First-principles data

the transition state of the gas-phase protolysis B(CH3)3 + HI → BI(CH3)2 + CH4, singlet path by ωB97X-D3(BJ) => length of the forming H–C bond 1.45 Å, Mayer bond order of the forming H-C bond 0.30